DFT results

low-density amorphous structure of InGaZnO4 at 5.24 grams per cubic centimetre, O atom (bonded to 3 In and 1 Zn at 2.08 to 2.27 Å), melt-quench model no. 6, without defects by r2SCAN (remark: such values missed their lab check; a learned potential made the glass) -> nuclear quadrupole coupling constant C_Q of ¹⁷O -2.20 MHz, EFG tensor asymmetry 0.64